First-principles data

When AlIn2Pd3Zr3 (space group #38) is calculated with r²SCAN, the color coordinate L* is 80, the redness (a*) is -1, the yellowness (b*) is 5 and the chroma C* is 6. We ran r²SCAN on Mg2HfAl5 (space group I4/mmm) and found that its DOS(EF) is 0.34 per eV per atom. We ran r2SCAN+rVV10 on CrCoRbTe3 (space group #11) and found that its average volume per atom is 29.3 A^3/atom. When AlGa2Ni4Sc (space group #166) is calculated with r²SCAN, the second-order elastic constant C11 is 266 GPa, the second-order elastic constant C12 is 113 GPa, the second-order elastic constant C13 is 105 GPa, the second-order elastic constant C33 is 200 GPa, the second-order elastic constant C44 is 49.5 GPa and the second-order elastic constant C14 is -30.9 GPa. When Nb4Mn5Al (space group P4/mmm) is calculated with r²SCAN, the bare plasma frequency ωpl is 3.43 eV, the root-mean-square Fermi velocity is 4.08 ×10⁵ m/s, the ρλ is 19.2 ×10⁻¹⁶ Ω m², the lowest Drude plasma frequency is 1.85 eV, the ħω_p (max) is 4.00 eV and the ρ0λ along the best axis is 14.4 ×10⁻¹⁶ Ω m². When CoCrP2 (space group #11) is calculated with r²SCAN, the compression modulus is 126 GPa. When PmNdO2Se (space group #156) is calculated with HSE (remark: 4f levels left out), the calculated E_gap is 3.13 eV. We ran r2SCAN+rVV10 on C2H6ClN5O4 (space group #2) and found that its nearest-neighbour bond length d(H–N) is 1.01 Å, its nearest-neighbour bond length d(C–N) is 1.31 Å and its nearest-neighbour bond length d(O–Cl) is 1.45 Å.